DFT results

crystal & symmetry & system & method & result \\
\hline
half-Heusler GaLiSi & - & for T = 300 K & r2SCAN & third-order force as a percentage of the second-order force for classical thermal displacements 18; Γ$_{4ph}$ as a percentage of Γ$_{total}$ for heat-carrying phonons 15; percentage contribution of tunneling to thermal conductivity 1 \\
Ba$_{4}$O$_{3}$ & #215 & - & r2SCAN+rVV10 & average frequency weighted by the Ba partial VDOS 90 cm^-1; average frequency weighted by the O partial VDOS 259 cm^-1 \\
Ga$_{2}$Sc$_{2}$Te & #166 & - & r2SCAN & ρ(300 K) 24.0 μΩ·cm \\
O$_{23}$Rb$_{6}$Si$_{10}$ & #38 & - & r2SCAN & electron–LO-phonon coupling constant α$_{e}$ 3.81; electron polaron binding energy 162 meV; m*$_{pol}$ (electron) 1.1 m0; Fröhlich electron-phonon coupling parameter for holes 19.2; mean polar LO phonon energy 40 meV \\